{"compound": "monoclinic HfO2", "system": "hafnium-site lutetium (Lu(Hf)), charge -1, atom: Hf with 7 O at 2.03 to 2.25 Å, 3.3 Å from the defect", "method": "r2SCAN", "ground-state Bader charge of Hf [e]": 2.65, "Bader charge difference Δq of Hf (defective minus pristine crystal) [e]": -0.01}